Calculated properties

Co2CdF6 (P-31m, No. 162), (10-10) face, 9.0 Å slab | HSEsol (remark: doubtful: it includes the strain energy of another functional's geometry) | E_surf: 0.8 J/m^2
ZnRhSr (Pnma, No. 62), (110) face, 7.7 Å slab | HSE (remark: doubtful: it includes the strain energy of another functional's geometry) | E_surf: 0.9 J/m^2
Al4Cu2Ir2Ru (I-4m2, No. 119), (100) face, 6.1 Å slab | r²SCAN | E_surf: 0.8 J/m^2
Ga4IrCa (Pmma, No. 51), (001) face, 20.7 Å slab | r²SCAN | E_surf: 1.1 J/m^2
InAg2Au3 (P2/m, No. 10), (001) face, 19.2 Å slab | PET-OMAD-S (machine-learned potential) (remark: doubtful) | E_surf: 0.9 J/m^2
TaAl6 (I4/mmm), (101) surface, 8.4 Å film | HSE (remark: doubtful: it includes the strain energy of another functional's geometry) | E_surf: 1.5 J/m^2
InTa3 (P4/mmm, No. 123), (110) face, 12.1 Å slab | LDA (remark: doubtful: it includes the strain energy of another functional's geometry) | E_surf: 2.2 J/m^2
In5N3As2 (R-3m, No. 166), (11-20) face, 6.9 Å slab | r2SCAN+D4 (remark: doubtful: it includes the strain energy of another functional's geometry) | E_surf: 0.7 J/m^2
Zn2BaSi2 (I4/mmm, No. 139), (100) face, 8.9 Å slab | LDA (remark: doubtful: it includes the strain energy of another functional's geometry) | E_surf: 1.0 J/m^2
IrCo5 (P-62m), (10-10) surface, 7.5 Å film | HSE (remark: doubtful: it includes the strain energy of another functional's geometry) | E_surf: 1.1 J/m^2
ZnNiY2 (P4/mmm, No. 123), (110) face, 9.7 Å slab | r²SCAN | E_surf: 1.1 J/m^2
CoPdNi2 (P3m1), (11-20) surface, 5.1 Å film | r²SCAN | E_surf: 2.0 J/m^2
PtBa4P (C2/c, No. 15), (001) face, 6.3 Å slab | GGA-PBEsol | E_surf: 0.3 J/m^2
GaNi2Hf (Fm-3m, No. 225), (110) face, 8.5 Å slab | r2SCAN+rVV10 (remark: doubtful: it includes the strain energy of another functional's geometry) | E_surf: 2.1 J/m^2
CaLiAs (Pnma, No. 62), (001) face, 15.7 Å slab | PET-OMAD-S (machine-learned potential) | E_surf: 0.8 J/m^2
TaSi2C3 (Cmc2_1, No. 36), (110) face, 14.8 Å slab | HSE (remark: doubtful: it includes the strain energy of another functional's geometry) | E_surf: 2.5 J/m^2
Zn4Th (I4/mmm, No. 139), (100) face, 8.4 Å slab | r²SCAN | E_surf: 1.4 J/m^2
CrB-type AlHf, (110) face, 9.3 Å slab | r²SCAN | E_surf: 2.3 J/m^2
Ni2W (P6/mmm, No. 191), (10-10) face, 10.5 Å slab | r²SCAN | E_surf: 2.9 J/m^2
Sn2Ga3CoSc3 (P-62m, No. 189), (10-10) face, 18.0 Å slab | MACE-MPA-0 (machine-learned potential) | E_surf: 0.9 J/m^2
TaNa2CsS4 (I-42m, No. 121), (100) face, 7.2 Å slab | HSE | E_surf: 0.2 J/m^2
Ag2Ba2S2Se (C2/m, No. 12), (001) face, 5.9 Å slab | HSE | E_surf: 0.3 J/m^2
InSnI3 (C2/m), (001) surface, 11.6 Å film | r²SCAN | E_surf: 0.1 J/m^2
Hf5Mn4Ga (P4/mmm), (110) surface, 8.9 Å film | r²SCAN | E_surf: 1.7 J/m^2
Zn2CuTa (P4/mmm, No. 123), (110) face, 7.9 Å slab | HSE (remark: doubtful: it includes the strain energy of another functional's geometry) | E_surf: 1.8 J/m^2
Cr2V3 (I4/mmm, No. 139), (001) face, 14.5 Å slab | HSE (remark: doubtful: it includes the strain energy of another functional's geometry) | E_surf: 2.6 J/m^2
BaRbBr3 (Pmmn, No. 59), (100) face, 12.2 Å slab | vdW-DF3-opt2 (remark: doubtful: it includes the strain energy of another functional's geometry) | E_surf: 0.3 J/m^2
RhHf5Sb2 (I4/mcm, No. 140), (101) face, 7.3 Å slab | GGA-PBEsol | E_surf: 1.7 J/m^2
Sn2RhLa (Cmcm, No. 63), (100) face, 9.0 Å slab | GGA-PBEsol | E_surf: 1.1 J/m^2
AlTa3 (Cmcm, No. 63), (001) face, 9.3 Å slab | HSE (remark: doubtful: it includes the strain energy of another functional's geometry) | E_surf: 2.5 J/m^2
Mo4Ta5 (I4/mmm, No. 139), (110) face, 20.4 Å slab | r2SCAN+SOC (remark: doubtful: it includes the strain energy of another functional's geometry) | E_surf: 2.8 J/m^2
Y3AsS2 (P-3m1), (11-20) surface, 5.9 Å film | GGA-PBEsol | E_surf: 1.3 J/m^2